Q: What does rev-vdW-DF2 give for PbAl2Te4 (I422, #97)?
A: The directionally averaged hole effective mass (harmonic mean) is 0.479 m₀, the G_VRH is 13.42 GPa, the E_VRH is 34.95 GPa, the C11 is 36.58 GPa and the C12 is 26.71 GPa.

Task: estimate the r2SCAN meta-GGA result for ScIn3N4 (Pm, #6).
Answer: directionally averaged hole effective mass (harmonic mean) 0.377 m₀